[r²SCAN] W at the Σ3 (112)[1-10] symmetric tilt grain boundary in fcc Ir, substituting for Ir, 2.76 solute atoms per nm² (remark: the solute's site lies off the boundary plane): shortest W-Ir distance = 2.64 Å, Bader charge of the W solute = 1.35 e, expansion normal to the boundary, relative to the clean one = 0.01 Å